Simulation summary

According to rev-vdW-DF2, an ordered monolayer of the thiol C10H5F17S (R-SH → RS* + H*, R = 1H,1H,2H,2H-perfluorodecyl, H* on a surface anion) on clean β-Ga2O3 (010) surface (molecules packed at 1.46 per nm², 1 to a cell) has a count of tail torsion angles in the gauche state of 0 per cell, a mean molecule–substrate bond count of 2 per molecule and an average adsorbate–substrate bond length d(S–Ga) of 2.39 Å. At the HSE06 ΔSCF on r²SCAN geometries level, Mg on B's site next to interstitial H in h-BN (P63/mmc) (at the measured lattice, charge 0, atom: N with 1 H at 1.02 Å, 2 B at 1.45 Å and 1 Mg at 2.10 Å, 1.0 Å from the defect) (remark: such values missed their lab check) shows a N 1s XPS chemical shift relative to the defect-free host of 0.45 eV. At the r²SCAN with semicore states level, an O atom (bonded to 2 Ga and 1 Zn at 1.82 to 1.97 Å) in amorphous mixed oxide of indium, gallium and zinc in the atomic proportions 1:3:2 (defect-free quenched configuration #6) (remark: such values missed their lab check; a learned potential made the glass) shows a ¹⁷O quadrupole coupling C_Q (eQV_zz/h) of 5.70 MHz. According to PBEsol + harmonic transition-state theory on rescaled r²SCAN geometries and vibrations, migration of the helium interstitial in AuAl2 (purple gold) (Fm-3m, #225) (via a kick-out step in which He replaces a lattice Al atom) (remark: not checked against measurements) has a log₁₀[D(100 °C)/(m² s⁻¹)] of -37.0, a log₁₀[D(400 °C)/(m² s⁻¹)] of -22.9, a log₁₀[D(800 °C)/(m² s⁻¹)] of -16.3, an Arrhenius activation energy E_a of diffusion at 400 °C of 2.36 eV and a log10 of the diffusion pre-exponential factor D_0 (m²/s) at 400 °C of -5.2. At the HSE06 on r²SCAN+rVV10 geometries level, Fe in place of Zn at the 180° domain wall on (21-30) in wurtzite ZnO (an IDB* with a kink every 2½ cells, whose step moves those kinks, charge +1, one defect per 89 Å² of wall) (remark: not checked against measurements) shows a domain-wall motion barrier without the defect, for the same wall area of 0.486 eV. According to r²SCAN, an O atom (bonded to 1 Ga and 3 Zn; to 1 Ga and 2 Zn without the defect; 2.89 Å from the defect) at an O vacancy holding one H (charge +1; as H on metal; the missing O was bonded to 4 Zn; nearest metals Zn at 1.6 Å, Zn at 2.0 Å, Zn at 2.1 Å, Zn at 2.9 Å and Zn at 3.5 Å) in amorphous Ga-Zn oxide (Ga:Zn = 1:5) (remark: not checked against measurements; a learned potential made the glass; without the cell's charged background, about 0.2 eV higher per unit of positive charge; with the core hole its sign may differ) has an O 1s binding energy shift in the initial-state approximation, relative to the O mean in the pristine film of -0.27 eV and an O 1s binding energy shift without final-state effects, relative to the same atom in the absence of the defect of 0.11 eV. At the r²SCAN level, an O atom (bonded to 2 In and 1 Ga; 3.49 Å from the defect) at interstitial H (charge -1; as a hydroxyl; nearest metals In at 2.3 Å, In at 2.4 Å, In at 2.7 Å, In at 2.9 Å and In at 2.9 Å) in non-crystalline In-Ga oxide of metal composition In:Ga = 3:1 (remark: not checked against measurements; a learned potential made the glass; metals trap two of the electrons, and in HSE06 such forms are almost never as stable as charge +1; without the cell's charged background, about 0.2 eV higher per unit of positive charge; with the core hole its sign may differ) shows an O 1s binding energy shift in the initial-state approximation, relative to the O mean in the pristine film of -0.31 eV and an O 1s binding energy shift without final-state effects, relative to the same atom in the absence of the defect of -0.03 eV. According to HSE06, Ga on Ge's site next to Si on Ge's site in rutile GeO2 (P42/mnm) (in its lowest form at each charge) (remark: the supercell may bias an open shell's anisotropy; not checked against measurements) has a minimum eigenvalue of the elastic dipole tensor P(q = +1), electron chemical potential at the VBM (positive for a defect that expands the host) of -5.9 eV, an elastic dipole tensor, middle principal component, q = +1, E_F at VBM, positive if the defect expands the lattice of 0.5 eV and a maximum eigenvalue of the elastic dipole tensor P_ij for q = +1 and E_F = E_VBM (positive = expansive) of 8.7 eV.